Computed values

According to r2SCAN+SOC, a Cl_{Te} center (site 2 of 2) in In4Te3 (R-3m) (16.7% Cl) has a DOS near E_F (about ±0.4 eV) of 0.339 states/eV per atom.

At the DFT-LDA level, an ultrathin sheet of r-BN (R3m) (3 layers) (remark: doubtful) shows a VBM depth below vacuum of 5.85 eV.